DFT-HSE06 predicts that barium titanium phosphide (BaTiP₂) (Cmcm, no. 63) (remark: doubtful: it includes the strain energy of another functional's geometry) has a formation energy from the elements of -1.1 eV/atom.
RPA@r2SCAN predicts that BaNbP2 (R-3m) has a formation energy from the elements of -0.9 eV/atom.
HSE06+BSE predicts that C₂H₁₂Ga₂N₂ (P2₁/c, no. 14) (+0.75% [001]/[010] shear strain) has a lowest direct exciton binding energy of 1.280 eV, a lowest bright exciton energy of 4.969 eV and a BSE refractive index at 589 nm of 1.831.
SevenNet-0 (machine-learned potential) gives Ge1 H6 Sr1 (Fm3̄m, no. 225) a volume per atom of 17 Å³/atom.
r2SCANh predicts that ordered Cd₀.₂₅Mg₀.₇₅S (I4̄2m, no. 121) has a calculated lowest direct bandgap of 3.918 eV.
HISS predicts that Fe₆PtPdNi₂ intermetallic (P4mm, no. 99) (-4.5% (001) biaxial strain) has a net magnetic moment μ of 2.0 μB per atom.
BLYP predicts that NbPt2Al (Fm-3m) has a formation energy from the elements of -0.7 eV/atom.
DFT-HSE06 predicts that CrCd3Te4 (P-43m) (on the lattice of CrCu3Te4) has a calculated band gap of 0.0 eV.
PET-OMAD-S (machine-learned potential) predicts that strontium sodium sulfide (SrNa₂S₂) (P3̄m1, no. 164) has a min. optical phonon freq. at Γ (imag. as negative) of 122.0 1/cm.
DFT-r2SCAN gives TaZnCd₂In₃ intermetallic (C2/m, no. 12) a crystallographic density Dx of 8.910 g/cm³, a ⟨dNN⟩ of 2.959 Å, a length of lattice vector a of 10.20 Å, a unit-cell edge length b of 6.005 Å, a unit-cell parameter c of 5.989 Å and an angle β between the conventional lattice vectors a and c of 124.0 °.
DFT-r2SCAN predicts that Mg3 S4 Se2 Zn3 (P3m1, no. 156) (+1% [11̄00] uniaxial strain) has a direction-averaged hole mass mh (harmonic mean) of 0.512 mₑ, a strain energy per atom of 0.464 meV per atom and a uniaxial stress (tension positive) of 0.723 GPa.
PBEsol+SOC gives CrRhPd₆ intermetallic (P4/mmm, no. 123) (remark: doubtful) a calculated band gap of 0.0 eV.